DFT results

| Compound | Space group | Case | Method | Result |
|---|---|---|---|---|
| HfSnO$_4$ | No. 65 | biaxial ε$_∥$ = -0.75%, (001) plane | DFT-LDA | strain energy per atom 1.512 meV atom⁻¹; average in-plane stress (σ$_{xx}$ + σ$_{yy}$)/2 (tensile > 0) -2.711 GPa |
| ZnP2O6 | Cc | -1% uniaxial strain along [010] | GGA-PBEsol | strain energy per atom 0.395 meV atom⁻¹; uniaxial stress σ (positive in tension) -0.616 GPa |
| TiNbO$_4$ | No. 119 | sheared by +2.25% between the [100] and [001] axes | MACE-MPA-0 (machine-learned potential) | strain energy per atom 0.726 meV atom⁻¹; τ$_{shear}$ 0.846 GPa |
| hexagonal indium mononitride | - | +3% strain along [0001], no Poisson relaxation | PET-OMat-S (machine-learned potential) | strain energy per atom 8.877 meV atom⁻¹; uniaxial stress σ (positive in tension) 5.923 GPa |